DFT results

At the DFT (r2SCAN) level, the 48 Zn atoms in a-GaZnO (Ga:Zn = 1:2) (defect-free, quenched sample 2) (remark: such values missed their lab check; a learned potential made the glass) shows a mean absolute ⁶⁷Zn quadrupolar coupling constant C_Q over all sites of 21.9 MHz, a mean absolute ⁶⁷Zn quadrupolar coupling constant C_Q over the 43 sites coordinated by 4 O atoms of 21.9 MHz and a mean absolute ⁶⁷Zn quadrupolar coupling constant C_Q over the 5 sites coordinated by 5 O atoms of 21.6 MHz.

At the B3LYP-D4/C-PCM level, the second intermediate in the aqueous cleavage of the Si-O bond of Si(OH)3-OSiH3 (a cluster model of SiO2) by water (6 further explicit waters, in pure water, associative path; at this point: adduct) shows a d(Si–O) for the bond to the leaving group of 1.995 Å.